Computed values

## monoclinic HfO2 (P21/c), As_Hf center, net spin 1 μB at charge -2 and 0 μB at charge -3
DD-r²SCAN results
remark: one charge is never the lowest (negative U); the same atoms are lower as another defect; such barriers missed their lab check, and real ones can be far lower
classical electron-capture energy barrier from the crossing of the configuration-coordinate curves, initial charge -2: 0.03 eV
Marcus electron-capture barrier, q = -2: 0.03 eV